Computed values

CoMn₂Te₄ (C2/m) by DFT (r2SCAN) => volume 23.6 Å³/atom
RbLiPtCl₆ (P312) by r²SCAN+rVV10 => volume 27.7 Å³/atom